Simulation summary

Task: estimate the RPBE result for a Zn adatom on Al(111) (remark: the same calculation in r2SCAN+rVV10 missed its lab check on metal adatoms).
Answer: energy change on adsorbing an isolated atom on the surface (negative if bound) -0.420 eV

Q: What does DFT-HSE06 give for a Zn dopant on a Ga site adjacent to a Cl dopant on an O site in monoclinic Ga₂O₃ (in its lowest form at each charge) (remark: not checked against measurements)?
A: The relaxation volume of the defect with charge +1, electron chemical potential at the VBM is 13.2 Å^3 and the relaxation volume at charge +1, Fermi level at the bottom of the conduction band is 20.6 Å^3.